Be$_{5}$Te$_{3}$Se$_{2}$ in I$\bar{4}$m2, no. 119 / DFT-r2SCAN / ν of the strongest IR band: 479 cm^-1 / band strength A of the most intense IR absorption: 1775 km/mol / total infrared intensity: 4234 km/mol / maximum polar LO phonon wavenumber: 553 cm^-1
orthorhombic ZnSb in Pbca / DFT-r2SCAN / ν of the strongest IR band: 191 cm^-1 / band strength A of the most intense IR absorption: 79.8 km/mol / total infrared intensity: 306 km/mol / maximum polar LO phonon wavenumber: 202 cm^-1
sodium oxide NaO$_{3}$ in Imm2, no. 44 / r²SCAN and HSE06 / ν of the strongest IR band: 890 cm^-1 / band strength A of the most intense IR absorption: 570 km/mol / total infrared intensity: 844 km/mol / maximum polar LO phonon wavenumber: 1101 cm^-1
LuBi2O4I in P4/mmm / DFT-r2SCAN / ν of the strongest IR band: 253 cm^-1 / band strength A of the most intense IR absorption: 4524 km/mol / total infrared intensity: 7370 km/mol / maximum polar LO phonon wavenumber: 529 cm^-1
calcium palladium oxide Ca$_{2}$Pd$_{3}$O$_{8}$ in C2/m, no. 12 / DFT-r2SCAN / ν of the strongest IR band: 507 cm^-1 / band strength A of the most intense IR absorption: 1373 km/mol / total infrared intensity: 7858 km/mol / maximum polar LO phonon wavenumber: 666 cm^-1
vanadium sulfide V$_{3}$S$_{5}$ in P1, no. 1 / r²SCAN+U and PBEsol+U / ν of the strongest IR band: 151 cm^-1 / band strength A of the most intense IR absorption: 394 km/mol / total infrared intensity: 3326 km/mol / maximum polar LO phonon wavenumber: 433 cm^-1
rhabdophane-type NdPO$_{4}$ / DFT-r2SCAN / ν of the strongest IR band: 1003 cm^-1 / band strength A of the most intense IR absorption: 1805 km/mol / total infrared intensity: 4528 km/mol / maximum polar LO phonon wavenumber: 1156 cm^-1
strontium calcium vanadium oxide SrCa$_{3}$V$_{4}$O$_{12}$ in Pm, no. 6 / r²SCAN+U and HSE06 / ν of the strongest IR band: 223 cm^-1 / band strength A of the most intense IR absorption: 5648 km/mol / total infrared intensity: 37816 km/mol / maximum polar LO phonon wavenumber: 834 cm^-1
KBiW2O8 in C2/c / DFT-r2SCAN / ν of the strongest IR band: 741 cm^-1 / band strength A of the most intense IR absorption: 3037 km/mol / total infrared intensity: 15008 km/mol / maximum polar LO phonon wavenumber: 935 cm^-1
Ruddlesden-Popper Sr$_{2}$ZrO$_{4}$ in I4/mmm, no. 139 / DFT-r2SCAN / ν of the strongest IR band: 593 cm^-1 / band strength A of the most intense IR absorption: 2148 km/mol / total infrared intensity: 7372 km/mol / maximum polar LO phonon wavenumber: 738 cm^-1
lutetium copper oxide LuCu$_{2}$O$_{4}$ in I4$_{1}$/a, no. 88 / r²SCAN and HSE06 / ν of the strongest IR band: 503 cm^-1 / band strength A of the most intense IR absorption: 1052 km/mol / total infrared intensity: 3140 km/mol / maximum polar LO phonon wavenumber: 649 cm^-1
ZnAlBS$_{4}$ in I$\bar{4}$, no. 82 / DFT-r2SCAN / ν of the strongest IR band: 649 cm^-1 / band strength A of the most intense IR absorption: 978 km/mol / total infrared intensity: 2960 km/mol / maximum polar LO phonon wavenumber: 681 cm^-1
Sr$_{3}$Fe$_{2}$TeO$_{9}$ in P$\bar{3}$c1, no. 165 / r²SCAN+U and HSE06 / ν of the strongest IR band: 637 cm^-1 / band strength A of the most intense IR absorption: 2713 km/mol / total infrared intensity: 13309 km/mol / maximum polar LO phonon wavenumber: 767 cm^-1
LiB$_{13}$C$_{2}$ in Imma, no. 74 / DFT-r2SCAN / ν of the strongest IR band: 1675 cm^-1 / band strength A of the most intense IR absorption: 2543 km/mol / total infrared intensity: 5714 km/mol / maximum polar LO phonon wavenumber: 1720 cm^-1
Mg$_{2}$InPN$_{4}$ in Pmn2$_{1}$, no. 31 / DFT-r2SCAN / ν of the strongest IR band: 815 cm^-1 / band strength A of the most intense IR absorption: 1596 km/mol / total infrared intensity: 7945 km/mol / maximum polar LO phonon wavenumber: 980 cm^-1
Ag(AsF$_{6}$)F in Pnma, no. 62 / r²SCAN and HSE06 / ν of the strongest IR band: 525 cm^-1 / band strength A of the most intense IR absorption: 627 km/mol / total infrared intensity: 2342 km/mol / maximum polar LO phonon wavenumber: 755 cm^-1
thiospinel FeSc$_{2}$S$_{4}$ / r²SCAN+U and PBEsol+U / ν of the strongest IR band: 232 cm^-1 / band strength A of the most intense IR absorption: 3116 km/mol / total infrared intensity: 4772 km/mol / maximum polar LO phonon wavenumber: 388 cm^-1
tetragonal Rb$_{2}$KScF$_{6}$ / DFT-r2SCAN / ν of the strongest IR band: 461 cm^-1 / band strength A of the most intense IR absorption: 1088 km/mol / total infrared intensity: 2327 km/mol / maximum polar LO phonon wavenumber: 544 cm^-1
SrSi$_{6}$N$_{8}$ in Imm2, no. 44 / DFT-r2SCAN / ν of the strongest IR band: 867 cm^-1 / band strength A of the most intense IR absorption: 4807 km/mol / total infrared intensity: 18128 km/mol / maximum polar LO phonon wavenumber: 1177 cm^-1
lithium erbium sulfide LiErS$_{2}$ in R$\bar{3}$m, no. 166 / DFT-r2SCAN / ν of the strongest IR band: 186 cm^-1 / band strength A of the most intense IR absorption: 1468 km/mol / total infrared intensity: 2145 km/mol / maximum polar LO phonon wavenumber: 365 cm^-1
BaSbF$_{7}$ in P$\bar{1}$, no. 2 / DFT-r2SCAN / ν of the strongest IR band: 649 cm^-1 / band strength A of the most intense IR absorption: 280 km/mol / total infrared intensity: 1744 km/mol / maximum polar LO phonon wavenumber: 691 cm^-1
defect chalcopyrite CdAl$_{2}$S$_{4}$ / DFT-r2SCAN / ν of the strongest IR band: 423 cm^-1 / band strength A of the most intense IR absorption: 892 km/mol / total infrared intensity: 2922 km/mol / maximum polar LO phonon wavenumber: 501 cm^-1
TlErSe2 in R-3m / r²SCAN+rVV10 and r²SCAN / ν of the strongest IR band: 127 cm^-1 / band strength A of the most intense IR absorption: 634 km/mol / total infrared intensity: 976 km/mol / maximum polar LO phonon wavenumber: 201 cm^-1
TeSe5 in C2 / r²SCAN+rVV10 and r²SCAN / ν of the strongest IR band: 131 cm^-1 / band strength A of the most intense IR absorption: 104 km/mol / total infrared intensity: 325 km/mol / maximum polar LO phonon wavenumber: 231 cm^-1
cesium hafnium bromide CsHf$_{2}$Br$_{9}$ in P2/c, no. 13 / r²SCAN+rVV10 and r²SCAN / ν of the strongest IR band: 221 cm^-1 / band strength A of the most intense IR absorption: 266 km/mol / total infrared intensity: 1118 km/mol / maximum polar LO phonon wavenumber: 251 cm^-1
Pb2ZrTiO6 in P4mm / DFT-r2SCAN / ν of the strongest IR band: 221 cm^-1 / band strength A of the most intense IR absorption: 4676 km/mol / total infrared intensity: 14188 km/mol / maximum polar LO phonon wavenumber: 809 cm^-1
ZnInGaSe4 in I-4 / r²SCAN+rVV10 and r²SCAN / ν of the strongest IR band: 189 cm^-1 / band strength A of the most intense IR absorption: 328 km/mol / total infrared intensity: 1272 km/mol / maximum polar LO phonon wavenumber: 270 cm^-1
Cu4Ga3AlSe8 in P1 / DFT-r2SCAN / ν of the strongest IR band: 344 cm^-1 / band strength A of the most intense IR absorption: 331 km/mol / total infrared intensity: 2785 km/mol / maximum polar LO phonon wavenumber: 363 cm^-1
Ba2Al6O11 in Pnnm / DFT-r2SCAN / ν of the strongest IR band: 746 cm^-1 / band strength A of the most intense IR absorption: 973 km/mol / total infrared intensity: 13018 km/mol / maximum polar LO phonon wavenumber: 936 cm^-1
copper zinc gallium selenide CuZnGaSe$_{3}$ in Cm, no. 8 / DFT-r2SCAN / ν of the strongest IR band: 220 cm^-1 / band strength A of the most intense IR absorption: 191 km/mol / total infrared intensity: 953 km/mol / maximum polar LO phonon wavenumber: 278 cm^-1
Cs$_{3}$IO$_{5}$ in Cmcm, no. 63 / DFT-r2SCAN / ν of the strongest IR band: 664 cm^-1 / band strength A of the most intense IR absorption: 690 km/mol / total infrared intensity: 3066 km/mol / maximum polar LO phonon wavenumber: 764 cm^-1
tetragonal spinel Cu$_{2}$GeO$_{4}$ / PBEsol+U / ν of the strongest IR band: 659 cm^-1 / band strength A of the most intense IR absorption: 1807 km/mol / total infrared intensity: 4151 km/mol / maximum polar LO phonon wavenumber: 753 cm^-1